Calculated properties

NaScIn2Cl6 in R3, Mg substituting for In (site 2 of 2), 1 in 8 by r²SCAN -> net spin moment of the cell 1 μB, largest spin moment on one atom 0.221 μB
In4Ga2AsSb5 in P3m1, Hg substituting for In (site 2 of 4), 1 in 12 by LDA (remark: doubtful) -> net spin moment of the cell 0.000 μB, largest spin moment on one atom 0.000 μB
SnNiCu₂O₄ in P2/m, Mg-for-Cu substitution (Mg_Cu) (site 1 of 2), 1 out of 8 by r2SCAN+rVV10 (remark: doubtful: the moment doesn't fit the electron count, so bands are partly filled on this k-mesh) -> net spin moment of the cell 7.833 μB, largest spin moment on one atom 1.658 μB
Bi₂SrO₄ in R3̄m, Sn-for-Bi substitution (Sn_Bi), 1 out of 8 by vdW-DF (remark: doubtful: the moment doesn't fit the electron count, so bands are partly filled on this k-mesh) -> net spin moment of the cell 0.556 μB, largest spin moment on one atom 0.115 μB
CuAsF₅ in C2/c, O-for-F substitution (O_F) (next to 1 As), 1 out of 20 by r2SCAN+D3(BJ) (remark: not the ground state) -> net spin moment of the cell 5 μB, largest spin moment on one atom 1.054 μB
In₃Sc₄N₇ in Imm2, C-for-N substitution (C_N) (site 3 of 7), 1 out of 14 by HSE06 (remark: doubtful) -> net spin moment of the cell 0.500 μB, largest spin moment on one atom 0.128 μB
Li2MnF5 in C2/c, neutral Li vacancy, 32-atom cell by AM05 -> net spin moment of the cell 1 μB, largest spin moment on one atom 3.548 μB
HfTiO4 in P-421m, Cl substituting for O (next to 2 Hf and 1 Ti), 1 in 16 by mBJ -> net spin moment of the cell 1 μB, largest spin moment on one atom 0.741 μB